DFT results

- Hg4BeS4Se [No. 160]: r2SCAN theoretical density 6.998 g/cm3, mean nearest-neighbor separation 2.411 Å, a-axis lattice constant 4.061 Å, unit-cell edge length c 50.78 Å, ⟨d⟩ from the Be site to its 4 NNs 2.334 Å
- B3 ZnO, uniaxial strain ε = -1.2% along [001]: HSE06 theoretical density 5.673 g/cm3, mean nearest-neighbor separation 1.978 Å, min. O–1NN distance 1.978 Å, longest O–neighbour distance in the first coordination sphere 1.978 Å, mean transverse strain ε_trans 0.513 % [observed: unstrained ZnO (P63mc): density = 5.6 g/cm³ (pigment)]
- Li2RuZnC6N6 [No. 225]: HSE06 theoretical density 1.883 g/cm3, mean nearest-neighbor separation 1.605 Å, a-axis lattice constant 10.59 Å, ⟨d⟩ from the Li site to its 24 NNs 3.789 Å
- NaLaSn2O6 [No. 146]: PBEsol theoretical density 6.411 g/cm3, mean nearest-neighbor separation 2.114 Å, a-axis lattice constant 5.681 Å, unit-cell edge length c 13.77 Å, ⟨d⟩ from the Sn site to its 6 NNs 2.060 Å